According to r2SCAN+rVV10 on rev-vdW-DF2 geometries, an ordered monolayer of the phosphonic acid C8H19O3P (R-PO(OH)2 → RPO3H* + ½ H2, R = octyl) on bare (111)-oriented platinum surface (3.75 molecules per square nanometre, with 1 in the computational cell) (remark: not checked against measurements) has a reaction energy per molecule relative to the uncoated surface and gas-phase molecules (negative = favorable) of -1.67 eV and a WF of the uncoated surface of 5.84 eV. According to optB88-vdW on rev-vdW-DF2 geometries, an ordered monolayer of the carboxylic acid C9H18O2 (R-COOH → RCOO* + ½ H2, R = octyl) on bare Ir(111) (3.93 molecules per nm², 1 per cell) (remark: not checked against measurements; a thicker slab probably binds a little more strongly) has a reaction energy per molecule relative to the uncoated surface and gas-phase molecules (negative = favorable) of -1.68 eV.